First-principles data

Compound & Space group & System & Functional & Result \\
\hline
Lu2ZnNi2 & Immm & - & MACE-MPA-0 (machine-learned potential) & V/N 17.5 Å³ per atom \\
Ru$_{2}$BiO$_{6}$ & P$\bar{3}$1m, No. 162 & - & SevenNet-0 (machine-learned potential) & incompressibility 102 GPa \\
Ga$_{3}$AlPAs$_{3}$ & P3m1, No. 156 & -1% biaxial strain in the (10-10) plane & GW (G₀W₀@PBEsol) & theoretical minimum vertical band gap 1.507 eV \\
chalcopyrite magnesium germanium phosphide & - & +3% biaxial strain in the (001) plane & DFT (LDA) & conduction-band effective mass 0.36 m0 \\
W$_{2}$CrTe$_{4}$Se$_{2}$ & P3m1, No. 156 & spins alternating (0001) planes & r2SCAN+rVV10 & net magnetization 0.00 Bohr magnetons per atom \\
KNaPo & P4/nmm & - & DFT-HSE06 & D$_{calc}$ 3.976 g/cm³; nearest-neighbor distance averaged over all atoms 3.354 Å; unit cell dimension a 5.156 Å; lattice parameter c 8.516 Å; avg. NN distance at the K site (9 neighbors) 3.834 Å \\
Ag2ZnSnS4 & I-42m & - & DFT-HSE06 & theoretical minimum vertical band gap 1.381 eV \\
InNi$_{2}$Al & P4/mmm, No. 123 & - & SevenNet-l3i5 (machine-learned potential) & shear modulus (VRH average) 28.07 GPa; Hill Young's modulus E$_{H}$ 78.52 GPa; C11 153.1 GPa; C12 123.3 GPa; C13 113.2 GPa; C33 155.9 GPa \\
Cs$_{3}$BiAs$_{6}$Se$_{12}$ & P$\bar{3}$, No. 147 & - & DFT-r2SCAN & hole effective mass m$_{h}$* harmonically averaged over directions 1.698 m0 \\
TaMo$_{7}$ & P4/mmm, No. 123 & - & r2SCAN-L & density of states N(E) averaged over approximately E$_{F}$ ± 0.2 eV 0.526 states/eV per atom \\
Ga$_{6}$P$_{2}$AsSb$_{3}$ & P3m1, No. 156 & - & r2SCAN+D3(BJ) & R(589 nm) 37.09 %; n(589 nm) 4.079; extinction coefficient k at 589 nm 0.370; n(193 nm) 1.132; extinction coefficient k at 193 nm 2.648 \\
Mg$_{3}$Y$_{2}$CuAu & C2, No. 5 & Amm2 order & SevenNet-l3i5 (machine-learned potential) & V/N 23.7 Å³ per atom \\